Calculated properties

* LaAlO3 perovskite, (110) film at -2% biaxial strain, space group Imma, pseudocubic axes a ≤ b, single domain at 0 K and fixed strain: r2SCAN+rVV10 with PBEsol's Born charges and ε∞ (remark: not checked against measurements) average static permittivity ⟨ε_s⟩ 22.9, out-of-plane ε(0) 24.5, static dielectric tensor component ε_aa 23.6, static relative permittivity along the b axis 23.6, static permittivity ε_c 21.6
* [Au(H2O)4]³⁺ + NH3 ⇌ [Au(NH3)(H2O)3]³⁺ + H2O in water: PBE0-D3(BJ)/SMD//B3LYP-D4 with no outer waters (remark: the same calculation in ωB97M-V/SMD missed its lab check; the method's mean absolute error on like measurements is 8.8 log units) common logarithm of the equilibrium binding constant at 25 °C 23.6
* rutile TiO2 supercell (16 formula units) containing 2 interstitial H plus 1 Ba substituting for Ti, lowest-energy configuration found, zero stress, space group P1: r2SCAN+rVV10 (remark: not checked against measurements; the rutile cell is partly reconstructed; the rutile cell can't hold a distortion that may lower it) effective coordination number of Ba 6.1, max. Ba displacement from ideal site 0.16 Å, max. O displacement from ideal site 0.56 Å, mean distance between hydrogen and its coordinating neighbours 0.978 Å, d_min of H bonds 0.976 Å, effective coordination number of H 1
* reaction IrO2Cl2(g) + e⁻ → IrO2Cl(g) + Cl⁻(g): PBE0-D3(BJ)//ωB97X-D3(BJ) (remark: not checked against measurements) thermodynamic threshold (T = 0 K) -2.01 eV
* W (110), bare, benzenethiol adsorbed, 1.13 nm² supercell: r2SCAN+rVV10 μ_cell(after adsorption) − μ_cell(before adsorption), positive for the positive end outward 0.65 e Å, Δφ on adsorption -1.05 eV, ZPVE contribution to the adsorption energy -0.10 eV, entropy change on adsorption (harmonic approximation, 250 °C, 1 bar) -229 J/(mol K)
* the aqueous equilibrium [Al(H2O)6]³⁺ + C5H7NO4²⁻ ⇌ [Al(C5H8NO4)(OH)(H2O)4]⁺ + H2O, ligand, in any protonation state: L-glutamate: ωB97M-V/SMD//B3LYP-D4 with no outer waters (remark: this method missed its lab check; the method's mean absolute error on like measurements is 8.1 log units) common logarithm of the equilibrium binding constant at 25 °C 26.9, standard reaction Gibbs energy at 25 °C -153.6 kJ/mol
* OH-terminated amorphous SiO2 (4.1 OH nm⁻²), C atom (in C7H11NZr; bonded to H, 2 C and Zr; one of 5 alike) of the adsorbed product of the step O-H* + O-Zr(C5H5)(NMe2)2* → (O)2Zr(C5H5)(NMe2)* + HNMe2 (earlier: ZrCp(NMe2)3 binds at O-H and loses NMe2 as HNMe2), areal coverage of 0.69 per square nanometer: r2SCAN ΔSCF on r2SCAN+rVV10 geometries (remark: its lab check passed, but had no case like this; one small patch, and a learned potential made the glass; the surface is metastable, as it has a lower form; the product may have lower forms) C 1s XPS binding energy referred to the vacuum level of the surface before adsorption and calibrated to a single measured peak 290.65 eV
* the reaction SiCl2N(CH3)2* → N(CH3)2* + SiCl2* on Ru/Si-terminated CsCl-type RuSi(110): harmonic transition-state theory on r2SCAN+rVV10//rev-vdW-DF2 (remark: the same calculation in rev-vdW-DF2 missed its lab check on barriers) log₁₀ of the forward rate constant k_f (s⁻¹) at 200 °C 1.9, log₁₀ of the forward rate constant k_f (s⁻¹) at 300 °C 4.1, log₁₀ of the forward rate constant k_f (s⁻¹) at 400 °C 5.5, log10 k_b (s⁻¹ per site, unit coverages) at 300 °C 9.9
* the reaction SiFN(CH3)2* → N(CH3)2* + SiF* on Ni/Si-terminated NiSi(111): RPBE//rev-vdW-DF2 (remark: the surface itself rearranges) activation energy (E_a) relative to the adsorbed reactant state 0.50 eV
* non-crystalline In-Ga oxide of metal composition In:Ga = 3:1, In atom (neighbours O at 2.11, 2.12, 2.14, 2.19 and 2.20 Å; nearest metal Ga at 2.91 Å; 2.12 Å from the defect) at an O vacancy (charge +1; the missing O was bonded to 1 In and 2 Ga; nearest metals Ga at 1.7 Å, In at 2.1 Å, Ga at 2.1 Å, Ga at 3.2 Å and In at 3.2 Å): r2SCAN (remark: a learned potential made the glass; this form is never the stable one in HSE06) s contribution to the local spin moment in the PAW sphere 0.016 electrons, p-electron spin moment of the atom within its PAW sphere 0.027 electrons, on-site d spin population (PAW sphere) 0.018 electrons
* rock-salt scandium monoselenide, DFT-r2SCAN optimised crystal structure: HSE06 (remark: the lattice has imaginary phonons at 295 K in one or more functionals) Sharvin conductance per unit area through the (001) plane 0.718 ×10¹⁵ S/m², Sharvin conductance per unit area through the (110) plane 0.799 ×10¹⁵ S/m², Sharvin conductance per unit area through the (111) plane 0.835 ×10¹⁵ S/m²
* aqueous half-reaction [Co(NH3)(H2O)5]³⁺ + e⁻ ⇌ [Co(NH3)(H2O)5]²⁺: ωB97M-V/SMD//B3LYP-D4 with no outer waters and a literature proton hydration energy (remark: this method missed its lab check; the method's mean absolute error on like measurements is 0.49 V) standard-state reduction potential referenced to SHE 2.48 V
* Cu2O(100) with a bridging OH density of 5.6 nm⁻², as a model of the native oxide on Cu, reaction Hf(OiPr)4 → Hf(OiPr)3* + OiPr* (with further changes of bonds; Hf(OiPr)4 = tetraisopropoxohafnium), 1.43 nm² surface unit cell, gas-phase pressure of 10 Pa: transition-state theory on optB88-vdW//r2SCAN+rVV10 (remark: r2SCAN+rVV10 missed its lab check on sticking probabilities; a lower path may exist; crowded by its periodic images; includes a rearrangement of the surface; other bonds change too; the product can fall back, so it assumes a further step that takes 1 s; with estimated vibrations) base-10 logarithm of the per-site net rate in s⁻¹ at 150 °C, assuming no competing reactions 0.8, base-10 logarithm of the per-site net rate in s⁻¹ at 250 °C, assuming no competing reactions -1.0, base-10 logarithm of the per-site net rate in s⁻¹ at 350 °C, assuming no competing reactions -3.7, base-10 logarithm of the per-site net rate in s⁻¹ at 450 °C, assuming no competing reactions -5.6
* carbon diffusion in bulk body-centered cubic niobium: RPBE (remark: the same calculation in r2SCAN missed its lab check) relative stability of substitutional C (energy above the lowest-energy C state there) 2.65 eV, relative energy of interstitial C, referenced to the most stable C state there 0.00 eV
* Si0.5Ge0.5(100)-(2×1) surface, each dimer atom capped by one F, etch step (*Ge)2(*SiF)GeF + HF(g) → (*Ge)2GeF2 + *SiHF (HF breaking the Ge-Si dimer bond), 1.22 nm² surface cell: r2SCAN+rVV10 (remark: one random arrangement of the alloy) interatomic Ge-F distance in the activated complex (bond made by the reaction) 2.10 Å, interatomic Si-H distance in the activated complex (bond made by the reaction) 2.17 Å, interatomic F-H distance in the activated complex (bond cleaved by the reaction) 1.00 Å, interatomic Ge-Si distance in the activated complex (bond cleaved by the reaction) 3.17 Å, lower bound on the barrier's imaginary frequency along the reaction coordinate at the transition state 197 1/cm
* non-crystalline Ga-Zn oxide of metal composition Ga:Zn = 1:1, O atom (bonded to 2 Ga and 1 Zn at 1.84 to 1.89 Å), melt-quench model no. 1, without defects: r2SCAN with semicore states (remark: such values missed their lab check; a learned potential made the glass) ¹⁷O quadrupolar coupling constant C_Q 5.88 MHz
* hexagonal germanium dioxide, complex formed by an O vacancy defect and a H interstitial, charge 0, spin 1/2, about C1 symmetry, nucleus: Ge with 3 O at 1.79 to 1.81 Å, with the most spin: DD-PBE0 on HSE06 geometries (remark: this charge is never the stable one) nuclear quadrupole coupling constant C_Q of ⁷³Ge 36.7 MHz, ∫(ρ↑ − ρ↓) dV over the atom's Voronoi cell 0.394 electrons
* polar orthorhombic (Pca21) HfO2 with Ca on 3.12% of the cation sites and compensating vacancies on 1.56% of the O sites, coherent with the (001) plane of the polar phase at +3% biaxial strain, in its own most stable orientation, one SQS supercell (Hf31CaO63): r2SCAN+rVV10 effective coordination number of Ca 5.9, average bond length l_av of Ca 2.320 Å, effective coordination number of Hf 6.4, average bond length l_av of Hf 2.136 Å, effective coordination number of O 3.3, average bond length l_av of O 2.139 Å
* disordered RuO2 layer on Ru(0001), with 3.8 OH per nm² (a model of ruthenium's native oxide), reaction Ru(tmm)(CO)3 → Ru(tmm)(CO)2* + CO* (and then CO leaves to the gas; Ru(tmm)(CO)3 = tricarbonyl(trimethylenemethane)ruthenium), 1.57 nm² cell: RPBE//r2SCAN+rVV10 (remark: r2SCAN+rVV10 missed its lab check on barriers; includes a change of the surface's moments; its electronic state is in doubt; one patch of a glass that a learned potential made; the adsorbed molecule has a nearly broken bond) activation barrier from the adsorbed state 0.65 eV
* loss of a C atom from CH3C* to the Al/Rh-terminated RhAl(110) surface, leaving CH3* + C*: harmonic transition-state theory on rev-vdW-DF2 (remark: this method missed its lab check on barriers) log₁₀ of the forward rate constant k_f (s⁻¹) at 200 °C -8.3, log₁₀ of the forward rate constant k_f (s⁻¹) at 300 °C -4.7, log₁₀ of the forward rate constant k_f (s⁻¹) at 400 °C -2.2, log10 k_b (s⁻¹ per site, unit coverages) at 300 °C 5.9
* reaction AlCpCl2* → AlCl2* + (Cp)* on Al/Ir-terminated IrAl(110): r2SCAN+rVV10//rev-vdW-DF2 (remark: the same calculation in rev-vdW-DF2 missed its lab check) activation energy (E_a) relative to the adsorbed reactant state 1.05 eV, transition-state energy relative to the gas-phase reactant -2.51 eV
* a-Si3N4 with 4.3 NH2/nm² and 4.3 NH/nm², etch step (*N)3SiF + HF(g) → (*N)2SiF2 + *NH (HF breaking the Si-N back bond, with a neighbouring group of the surface as the proton's relay), central Si with r(Si–F) = 1.61 Å and r(Si–N) = 1.74, 1.74, 1.75 Å before reaction, scissile bond 1.74 Å, A_cell = 1.16 nm²: r2SCAN+rVV10 (remark: one patch of a glass that a learned potential made; one site of one small amorphous model; the saddle covers only a later part of the step; the surface is metastable, as it has a lower form) Si-F distance at the transition state (a bond that the reaction forms) 1.59 Å, N-H distance at the transition state (a bond that the reaction forms, shorter of two) 1.03 Å, N-H distance at the transition state (a bond that the reaction forms, longer of two) 1.43 Å, fluorine–hydrogen separation in the transition state for the bond that breaks 2.96 Å, nitrogen–hydrogen separation in the transition state for the bond that breaks 1.27 Å, silicon–nitrogen separation in the transition state for the bond that breaks 2.79 Å
* niobium carbide (#225), Mo dissolved, element-rich limits at μ_i = μ_i(pure element) or where a vacancy formation energy reaches zero, other compounds neglected: r2SCAN (remark: this method missed its lab check; this route is in doubt) equilibrium activation energy Q for diffusion via Nb vacancies in the Nb-rich limit, measured from its lowest-energy site 7.50 eV, equilibrium activation energy for diffusion by the Nb vacancy mechanism, relative to its most stable site (C-rich limit) 7.43 eV
* wurtzite Al0.67Sc0.33N(0001) thin-film capacitor with its top and bottom Pt(111) electrodes shorted together, 8 cation planes thick, ordered alloy with zigzag chains of the rarer cation, fcc Pt strained to fit the film, abrupt single-domain model, with 1/3 N removed for each outermost cation at its top interface, polarized away from the top interface: PBEsol on r2SCAN+rVV10 geometries (remark: not checked against measurements; includes any change in the interface's reconstruction) energy change from the stoichiometric interface (relative to N2 at 0 K, uncorrected) 1.09 eV per N removed